First-principles data

Q: What does DFT-PBEsol give for a neutral missing B atom in zinc blende BP (32-atom simulation cell, B-rich chemical potentials)?
A: The E_form is 3.9 eV.

Task: estimate the DFT-PBE result for substitutional Ta on the Hf site in PtHfS2Se2 in Imm2 (1-in-4 replacement).
Answer: length of lattice vector a 7.325 Å, b-axis lattice constant 7.506 Å, c 9.882 Å, average nearest-neighbor distance at the 6-coordinate dopant site 2.556 Å and change in average atomic volume -2.079 %

Task: estimate the DFT (r2SCAN) result for a slab cut parallel to the (100) plane of AlMnY (thickness ≈ 10 Å, indices referred to the ordered cell, Ga substituted for the outermost Al).
Answer: net magnetization 1.2 μB/atom

Task: estimate the DFT-PBE result for the (100) surface of Co2ZrSi2 in I4/mmm (3.7 Å film).
Answer: electronic density of states near the Fermi level (within about 0.2 eV) 0.888 states/eV per atom

Q: What does DFT (r2SCAN) give for the (11-20) face of RuMo in P-6m2 (t_film = 8.2 Å)?
A: The WF is 4.2 eV.

Q: What does DFT (LDA) give for CdZn2F2Br4 in I4/mmm?
A: The average electron effective mass is 0.25 m_e.

Task: estimate the DFT-PBEsol result for a neutral missing Sn atom (next to 2 S and 4 Se) in a sheet of SnSSe (27 atoms/cell) (remark: doubtful).
Answer: ionisation energy 5.9 eV

Q: What does hybrid DFT (HSE06) give for ZnMgGe2O6 in Cm (remark: doubtful: it includes the strain energy of another functional's geometry)?
A: The mixing enthalpy with respect to C2/m MgGeO3 and C2/m ZnGeO3 is 0.243 meV per atom.